1. stishovite (SiO2): MS2 (remark: doubtful: it includes the strain energy of another functional's geometry) energy relative to the P1 structure 55.37 meV/atom